Simulation summary

zinc at the sigma-3 (110) CSL twist boundary of body-centred cubic Mo, on the most open Mo site of the GB, 1 solute/0.84 nm²
functional: DFT (r2SCAN)
remark: this method missed its lab check
E_seg vs. substitutional solute in bulk Mo (E_seg < 0: segregation favored): 0.06 eV